compound  case  method  remark  result
the reaction CH2CHCC* → CHCHCC* + H* on Si-terminated PtSi(011) (axes b < a < c)  -  harmonic transition-state theory on RPBE//rev-vdW-DF2  -  log10 of the reverse rate constant in s⁻¹ at 300 °C, per site at unit coverages 0.4
ALD surface step MoF6* + B* → MoF5* + BF* on Mo(110) with 23.2 nm⁻² of preadsorbed B  A = 1.12 nm²  harmonic transition-state theory on RPBE//rev-vdW-DF2  a ligand has nearly left the adsorbed molecule; only an estimate, as no saddle converged  log10 of the reverse rate constant in s⁻¹ at 300 °C, per site at unit coverages 2.0
reaction of adsorbed TaBr5 with adsorbed Al to form adsorbed TaBr4 and adsorbed AlBr on the Al-terminated (110) facet of Al3Ta  -  harmonic transition-state theory on rev-vdW-DF2  this method missed its lab check on barriers; the surface itself rearranges; the saddle has no imaginary mode on a rigid slab; a lower path, on which other bonds change too, may exist; further bonds break past the saddle  log10 of the reverse rate constant in s⁻¹ at 300 °C, per site at unit coverages -0.3
reaction Sc(Me-amd)* → Sc(CH3NC(CH3)NCH2)* + H* on Sc/Si-terminated ScSi(010) (axes c < a < b)  Me-amd: N,N'-dimethylacetamidinate  harmonic transition-state theory on RPBE//rev-vdW-DF2  the barrier may be too low, as DFT didn't follow the whole path  log10 of the reverse rate constant in s⁻¹ at 300 °C, per site at unit coverages 4.6
splitting of SiH3OC(CH3)(CHC(CH3)(O))* on Rh(211) into co-product adsorbates acetylacetonate (acac*) and SiH3*  acac: acetylacetonate  harmonic transition-state theory on rev-vdW-DF2  this method missed its lab check on barriers; a bond is so stretched that an adsorbate may be little more than its pieces; the path may rise further; it probably has a faster way to split; only an estimate, as no saddle converged; further bonds break past the saddle  log10 of the reverse rate constant in s⁻¹ at 300 °C, per site at unit coverages -4.1
dissociation of SiH3Cl* into SiH2Cl* and H* on the Si-terminated C54 TiSi2(111) surface precovered with 10.3 Cl atoms/nm²  A = 1.36 nm²  harmonic transition-state theory on optB88-vdW//rev-vdW-DF2  the same calculation in rev-vdW-DF2 missed its lab check on clean surfaces' barriers; the surface itself rearranges; the layer rearranges into a lower form than its reference; an adsorbed state may be short-lived; the layer has a lower arrangement that the search missed; counts from the reactant's rearranged layer; the top may be too high, as its layer is in a higher form than the reactant's; may include a further rebuilding of the surface  log10 of the reverse rate constant in s⁻¹ at 300 °C, per site at unit coverages -0.6
bond cleavage in adsorbed SiI3N(C(CH3)(NCH(CH3)2))(CH(CH3)2) yielding the adsorbates iPr-amd and SiI3 on silicon-terminated CoSi2(111)  iPr-amd: N,N'-diisopropylacetamidinate  harmonic transition-state theory on RPBE//rev-vdW-DF2  -  log10 of the reverse rate constant in s⁻¹ at 300 °C, per site at unit coverages -12.0; log10 of the reaction probability per incident gas molecule at 300 °C -33.2
Al(C2H5)2* + CoCl2* -> Al(C2H5)2Cl* + CoCl* on Al/Co-terminated CoAl (110)  -  harmonic transition-state theory on rev-vdW-DF2  this method missed its lab check on barriers; the program warned about an electronic state; the saddle has no imaginary mode on a rigid slab; close to its periodic image, so may depend on the cell's size; the saddle is only one stage's, and another may be higher; the barrier may be too low, as DFT didn't follow the whole path; DFT didn't follow the whole path  log10 of the reverse rate constant in s⁻¹ at 300 °C, per site at unit coverages 5.6
the reaction SiHOC(CH3)(CHC(CH3)(O))* → SiOC(CH3)(CHC(CH3)(O))* + H* on Ru(10-15)  -  harmonic transition-state theory on rev-vdW-DF2  this method missed its lab check on barriers  log10 of the reverse rate constant in s⁻¹ at 300 °C, per site at unit coverages 5.7
reaction cyclo[CCHCHCHCH]* → cyclo[CCCHCHCH]* + H* on Al/Sc-terminated Al3Sc(111) precovered with 13.8 Al per nm²  A = 1.16 nm²  harmonic transition-state theory on rev-vdW-DF2  this method missed its lab check on clean surfaces' barriers; the surface itself rearranges; an adsorbed state may be short-lived  log10 of the reverse rate constant in s⁻¹ at 300 °C, per site at unit coverages 6.8
the reaction CCCCC* → CCCC* + C* on Co/Si-terminated CoSi(100)  -  harmonic transition-state theory on RPBE//rev-vdW-DF2  the surface itself rearranges; the saddle has no imaginary mode on a rigid slab; the barrier may be too low, as DFT didn't follow the whole path  log10 of the reverse rate constant in s⁻¹ at 300 °C, per site at unit coverages 5.6
reaction CN* → C* + N* on Si-terminated TiSi(210) (axes b < c < a)  -  harmonic transition-state theory on RPBE//rev-vdW-DF2  the surface itself rearranges  log10 of the reverse rate constant in s⁻¹ at 300 °C, per site at unit coverages -0.4
SiI3N(C(CH3)(NCH3))(CH3)* → Me-amd* + SiI3* on Ni-terminated δ-Ni2Si(100) (b < a < c)  Me-amd: N,N'-dimethylacetamidinate  harmonic transition-state theory on r2SCAN+rVV10//rev-vdW-DF2  the same calculation in rev-vdW-DF2 missed its lab check on barriers; the path may rise further; only an estimate, as no saddle converged; further bonds break past the saddle  log10 of the reverse rate constant in s⁻¹ at 300 °C, per site at unit coverages -5.8; log10 of the reaction probability per incident gas molecule at 300 °C 0.0
the reaction Zn(C2H5)* + IrF6* → Zn(C2H5)F* + IrF5* on Ir(111)  -  harmonic transition-state theory on r2SCAN+rVV10//rev-vdW-DF2  the same calculation in rev-vdW-DF2 missed its lab check on barriers  log10 of the reverse rate constant in s⁻¹ at 300 °C, per site at unit coverages -2.3
reaction SiH3SiH2* → SiH3* + SiH2* on Mo/Si-terminated tetragonal MoSi2(110)  -  harmonic transition-state theory on r2SCAN+rVV10//rev-vdW-DF2  the same calculation in rev-vdW-DF2 missed its lab check on barriers  log10 of the reverse rate constant in s⁻¹ at 300 °C, per site at unit coverages 8.1
elementary step WO2Cl2* + * → WOCl2* + O* on tetragonal WSi2(112) with Si termination  -  harmonic transition-state theory on rev-vdW-DF2  this method missed its lab check on barriers; the surface itself rearranges; an earlier saddle may be higher; it probably has a faster way to split  log10 of the reverse rate constant in s⁻¹ at 300 °C, per site at unit coverages 5.0
elementary step CH3C(CH2)NH2* → CH2C(CH2)NH2* + H* on β-Mo2N(001) (Mo/N termination)  -  harmonic transition-state theory on rev-vdW-DF2  this method missed its lab check on barriers; the program warned about an electronic state  log10 of the reverse rate constant in s⁻¹ at 300 °C, per site at unit coverages 4.6
reaction SiHI3(a) → SiI3(a) + H(a) on IrSi(011), Si termination, b < a < c axis convention  -  harmonic transition-state theory on rev-vdW-DF2  this method missed its lab check on barriers; the path may rise further; it probably has a faster way to split; only an estimate, as no saddle converged; a reactant or product has no intact minimum; further bonds break past the saddle  log10 of the reverse rate constant in s⁻¹ at 300 °C, per site at unit coverages -1.4
O atom transfer from adsorbed RuO4 to the Al-terminated RuAl(100) surface, leaving RuO3*  -  harmonic transition-state theory on rev-vdW-DF2  this method missed its lab check on barriers; the barrier may be too low, as DFT didn't follow the whole path  log10 of the reverse rate constant in s⁻¹ at 300 °C, per site at unit coverages 4.4; log10 of the reaction probability per incident gas molecule at 300 °C 0.0
hfac* + N2H4* → Hhfac* + NH2NH* on Cu(111)  Hhfac: hexafluoroacetylacetone (enol), hfac: hexafluoroacetylacetonate  harmonic transition-state theory on r2SCAN+rVV10//rev-vdW-DF2  the same calculation in rev-vdW-DF2 missed its lab check on barriers  log10 of the reverse rate constant in s⁻¹ at 300 °C, per site at unit coverages 11.5
surface reaction C2H5(a) → C2H4(a) + H(a) on the Al termination of θ-CuAl2(001) in the presence of preadsorbed O (10.9 atoms per nm²)  A = 1.46 nm²  harmonic transition-state theory on RPBE//rev-vdW-DF2  the surface itself rearranges; the layer rearranges into a higher form than its reference, and a lower one may exist; the layer has a lower arrangement that the search missed; may include a further rebuilding of the surface  log10 of the reverse rate constant in s⁻¹ at 300 °C, per site at unit coverages 12.3
NiCl2* + SiH3* -> NiCl* + SiH3Cl* on Ni/Si-terminated NiSi (111)  -  harmonic transition-state theory on rev-vdW-DF2  this method missed its lab check on barriers; further bonds break past the saddle  log10 of the reverse rate constant in s⁻¹ at 300 °C, per site at unit coverages 13.1
the reaction Zn(C2H5)F* → ZnF* + C2H5* on W(110)  -  harmonic transition-state theory on rev-vdW-DF2  this method missed its lab check on barriers; no saddle, as the path falls straight to the products; further bonds break past the saddle  log10 of the reverse rate constant in s⁻¹ at 300 °C, per site at unit coverages 7.6; log10 of the reaction probability per incident gas molecule at 300 °C 0.0
reaction HCl* → Cl* + H* on Al/Ni-terminated NiAl(110) precovered with 8.5 O per nm²  A = 0.94 nm²  harmonic transition-state theory on optB88-vdW//rev-vdW-DF2  the same calculation in rev-vdW-DF2 missed its lab check on clean surfaces' barriers; the surface itself rearranges; the layer rearranges into a higher form than its reference, and a lower one may exist; the barrier may be too high, as the path starts above the reactants' lowest state  log10 of the reverse rate constant in s⁻¹ at 300 °C, per site at unit coverages 3.5
Ta(CH3)3Cl2* + H* -> Ta(CH3)2Cl2* + CH4* step on the Si-terminated TaSi2(10-12) slab  -  harmonic transition-state theory on r2SCAN+rVV10//rev-vdW-DF2  the same calculation in rev-vdW-DF2 missed its lab check on barriers; the surface itself rearranges  log10 of the reverse rate constant in s⁻¹ at 300 °C, per site at unit coverages -5.4
the reaction SiI3N(C(CH3)(NCH(CH3)2))(CH(CH3)2)* → iPr-amd* + SiI3* on Si-terminated NiSi2(111)  iPr-amd: N,N'-diisopropylacetamidinate  harmonic transition-state theory on rev-vdW-DF2  this method missed its lab check on barriers  log10 of the reverse rate constant in s⁻¹ at 300 °C, per site at unit coverages -16.5; log10 of the reaction probability per incident gas molecule at 300 °C -17.6